First-principles data

Calculations on AlMe3 adsorbed on bare bixbyite In2O3(111) (coverage 0.56 per nm², intact) with r2SCAN+rVV10 (remark: at best metastable, as a reacted form is lower in r2SCAN+rVV10) yield a Bader net charge on the adsorbed molecule or its fragments of 0.20 e and a vacuum level shift upon adsorption of 0.15 eV.
With scalar-relativistic LDA, we obtain for the Ge + Kr system (two neutral atoms in free space) (ΔE = E_pair − ΣE_atom, lowest electronic state identified) (remark: not checked against measurements) a V(r = 2 Å) of 2.160 eV, a V(r = 2.2 Å) of 0.674 eV, a V(r = 2.4 Å) of 0.020 eV, a V(r = 2.6 Å) of -0.231 eV and a V(r = 2.8 Å) of -0.292 eV.
Calculations on the reaction Hf(OtBu)4 → Hf(OtBu)3* + OtBu* (Hf(OtBu)4 = tetrakis(tert-butoxo)hafnium) at a full inhibitor layer of bis(dimethylamino)dimethylsilane (bound by SiMe2(NMe2)2 → SiC6H17N2* + ½ H2; 1.9 per nm²) on bare Ru(0001) (1.57 nm² cell) with r2SCAN+rVV10 (remark: not checked against measurements; from a constrained structure, not a true saddle; the inhibitors move aside, over an unknown barrier) yield an apparent barrier (transition state vs. separated reactants) of 3.27 eV, an activation barrier relative to the adsorbed state of 4.20 eV and a shift of the transition-state energy by the inhibitor, inhibited less uninhibited surface, each at its best site of 5.71 eV.
Calculations on an Al dopant on a C site (AlC) in 4H-silicon carbide (4H, hexagonal carbon site, -1 charge state, electron-phonon scattering neglected, isotropic average) with HSE06 (partly with r2SCAN force constants) + T-matrix and Boltzmann transport (remark: the same calculation in r2SCAN missed its lab check on dopants that give free carriers; the defect's scattering is probably a little low; from a small supercell, whose images affect the defect strongly) yield a threshold defect concentration (10% decrease in lattice thermal conductivity κ_lat, 300 K) of 3.7e+18 cm⁻³ and a threshold defect concentration (50% decrease in lattice thermal conductivity κ_lat, 300 K) of 7.4e+19 cm⁻³.
Calculations on a Ni dopant on a Ti site (NiTi) in N2TaTi (#141) (alloy with ordered site occupancies) with optB86b-vdW on r2SCAN geometries (remark: not checked against measurements) yield an E_sol(Ni), μ_Ni = E_bulk(Ni), μ_Ti = E_bulk(Ti) of 3.71 eV.
Calculations on Tc on Ga's site in α-GaN (net spin 1 μB at charge +1 and 0 μB at charge 0) with r2SCAN meta-GGA (remark: this method missed its lab check) yield a (0/+1) level relative to the valence band maximum of 1.97 eV and a (0/+1) level's depth below the conduction band minimum of 0.40 eV.
Calculations on O-deficient t-Hf0.5Zr0.5O2 (P42/nmc) with 1.56% of O sites vacant and uncompensated (in-plane lattice fixed to the polar phase's (001) plane at -2% biaxial strain, most stable orientation of this phase, one Hf16Zr16O63 special quasirandom structure) with r2SCAN+rVV10 yield a mean Bader net atomic charge on hafnium of 2.73 e, a mean Bader net atomic charge on zirconium of 2.62 e and a mean Bader net atomic charge on oxygen of -1.36 e.
With r2SCAN+rVV10, we obtain for a free-standing HfO2 slab (parent phase: tetragonal P42/nmc, orientation: (110), cation layers: 8) (H2O adsorbed on both surfaces at 2 per 26 Å² each, indexed to lattice parameters 3.6, 3.6 and 5.2 Å) (remark: not checked against measurements; it may have no barrier to the lower form; only metastable) an interlayer relaxation between cation layers 1 and 2 relative to the bulk (numbered from the surface, averaged over both faces) of 0.0 %, an interlayer relaxation between cation layers 2 and 3 relative to the bulk (numbered from the surface, averaged over both faces) of -0.2 %, an interlayer relaxation between cation layers 3 and 4 relative to the bulk (numbered from the surface, averaged over both faces) of 0.0 % and an interlayer relaxation between cation layers 4 and 5 relative to the bulk (numbered from the surface, averaged over both faces) of 0.0 %.